formula & symmetry & case & theory & result \\
\hline
TaW$_{3}$Mo & Fmm2 & (010)-oriented surface, 6.7 Å film & r²SCAN & mean distance to the nearest neighbour 2.708 Å; distance between the film's outermost nuclei 4.697 Å; shortest distance between two atoms 2.681 Å \\
ordered Zr$_{0.5}$Ti$_{0.5}$O$_{2}$ & I$\bar{4}$m2 & (100)-oriented surface, 9.7 Å film & PBEsol & mean distance to the nearest neighbour 1.926 Å; distance between the film's outermost nuclei 8.752 Å; shortest distance between two atoms 1.757 Å \\
C14 SrMg2 & P63/mmc & (10-10) surface, 16.7 Å film & PBEsol & mean distance to the nearest neighbour 3.315 Å; distance between the film's outermost nuclei 14.87 Å; shortest distance between two atoms 3.124 Å \\
thortveitite (scandium disilicate) & C2/m & (110)-oriented surface, 15.4 Å film & PBE & mean distance to the nearest neighbour 1.721 Å; distance between the film's outermost nuclei 14.46 Å; shortest distance between two atoms 1.622 Å \\
IrWO$_{5}$ & Amm2 & (010)-oriented surface, 5.9 Å film & PBEsol & mean distance to the nearest neighbour 1.885 Å; distance between the film's outermost nuclei 4.747 Å; shortest distance between two atoms 1.822 Å \\
SnGe2SeTe2 & P3m1 & (11-20) surface, 6.3 Å film & PBEsol & mean distance to the nearest neighbour 2.652 Å; distance between the film's outermost nuclei 4.336 Å; shortest distance between two atoms 2.361 Å \\
ReSSe & P$\bar{3}$m1 & sheet, 2 layers & PBE+D3(BJ) & mean distance to the nearest neighbour 2.443 Å; height between the outermost atoms 9.894 Å; mean spacing of the layers 6.333 Å \\
TiTaAl$_{4}$ & Amm2 & (010)-oriented surface, 5.8 Å film & LDA & mean distance to the nearest neighbour 2.712 Å; distance between the film's outermost nuclei 4.098 Å; shortest distance between two atoms 2.648 Å \\